DFT results

r²SCAN+rVV10 run on Np2PaCs2S6 [C2/m] finished: largest sphere-integrated spin magnetic moment = 3.61 μB
DFT (r2SCAN) run on NpPbNa2S4 [P2/m] finished: largest sphere-integrated spin magnetic moment = 2.96 μB
r²SCAN+U run on CrIn2F6 [P-1] finished: largest sphere-integrated spin magnetic moment = 3.11 μB
r²SCAN+U run on MnPtSnO6 [P42nm] finished: largest sphere-integrated spin magnetic moment = 2.63 μB, energy difference E_non-AM − E_AM between the most stable non-altermagnetic and altermagnetic orders = -4.5 meV per magnetic atom
r²SCAN+U run on CrGa2BiO6 [C2/c] finished: largest sphere-integrated spin magnetic moment = 2.45 μB
r²SCAN+U run on MoNbFeO6 [P42nm] finished: largest sphere-integrated spin magnetic moment = 3.41 μB, energy difference E_non-AM − E_AM between the most stable non-altermagnetic and altermagnetic orders = -12 meV per magnetic atom
DFT (r2SCAN) run on ZnRh9Cr2 [P4/mmm] finished: largest sphere-integrated spin magnetic moment = 2.63 μB
r²SCAN+U+rVV10 run on RhFeI6 [P-31m] finished: largest sphere-integrated spin magnetic moment = 3.84 μB